First-principles data

1. Ti3Au2Al [P4/mmm]: r²SCAN formation energy per atom -0.44 eV/atom
2. La3Pd4Cu2 [C2/m]: r²SCAN real dielectric function ε1(633 nm) 6.2, Im(ε) at 633 nm 15
3. V6FeRu [Pm-3]: r²SCAN atomic volume 13.0 Å³ per atom
4. K3Tl2NpS6 [C2/m], Np-237 Moessbauer spectrometry: r²SCAN+rVV10 isomeric shift of Np referred to NpAl2 -6 mm/s
5. ordered Ag3In0.5Ga0.5 [P4/mmm]: r²SCAN silver 4d occupation number per atom 9.8, occupied Ag 4d band center relative to the Fermi level -5.10 eV, indium 5s occupation number per atom 1.4, occupied In 5s band center relative to the Fermi level -5.99 eV, indium 5p occupation number per atom 2.5, occupied In 5p band center relative to the Fermi level -3.41 eV
6. TlYOSe [P4/nmm]: r²SCAN + SOC SOC-corrected r2SCAN band gap 0.83 eV
7. ZnC2O4N4H6 [Pc]: r²SCAN+rVV10 shifted to the HSE06 gap lowest photon energy with direct absorption coefficient α_dir ≥ 1 μm⁻¹ 7.20 eV, computed onset energy in excess of the band gap Eg 0.28 eV, lowest photon energy with direct absorption coefficient α_dir ≥ 10 μm⁻¹ 7.72 eV, direct contribution to the absorption coefficient at 589 nm 0.00 per μm, limiting efficiency of a 0.5-micrometre-thick solar cell based on the direct absorption spectrum 0.0 %
8. HgZnNiF6 [P-31c]: r²SCAN+U average electron effective mass 0.49 m₀
9. Mg2Co3P [R-3m]: r²SCAN formation energy per atom -0.25 eV/atom
10. Na2ScSbS4 [Imma]: r²SCAN conduction-band effective mass along a 0.53 m₀, electron effective mass along the b axis 0.75 m₀, c-axis electron effective mass 3.3 m₀
11. Cu6Zn5Al [Cmmm]: r²SCAN real dielectric function ε1(633 nm) -9.8, Im(ε) at 633 nm 2.2
12. Mg5Pd3Zn [P6_3/mcm]: r²SCAN ωp 5.72 eV, Fermi-surface rms average of vF 7.28 ×10⁵ m/s, ρ0λ product 12.0 ×10⁻¹⁶ Ω m², minimum plasma energy ħω_p 5.57 eV, ħω_p (max) 6.02 eV, ρλ along the most favorable axis 10.8 ×10⁻¹⁶ Ω m²
13. La6InSn2 [P-62m]: r²SCAN (remark: metallic, and in good metals electrons carry most of the heat) K/G 2.40, longitudinal sound velocity vL 3.30 km s⁻¹, transverse sound velocity 1.71 km s⁻¹, mean sound speed 1.91 km s⁻¹, characteristic Debye temperature Θ 174 K, minimum lattice thermal conductivity 0.35 W m⁻¹ K⁻¹
14. Pd4P [I4_1/a]: r²SCAN elastic constant C16 17.7 GPa
15. La3Mg [I4/mmm]: r²SCAN ωp 3.82 eV, Fermi-surface rms average of vF 3.97 ×10⁵ m/s, ρ0λ product 14.0 ×10⁻¹⁶ Ω m², minimum plasma energy ħω_p 3.79 eV, ħω_p (max) 3.84 eV, ρλ along the most favorable axis 13.6 ×10⁻¹⁶ Ω m²
16. BaMnSn2F8 [P-1]: r²SCAN+U+rVV10 elastic constant C24 5.9 GPa, elastic constant C25 -6.4 GPa, elastic constant C26 -2.4 GPa, elastic constant C34 -4.2 GPa, elastic constant C35 -12.6 GPa, elastic constant C36 3.8 GPa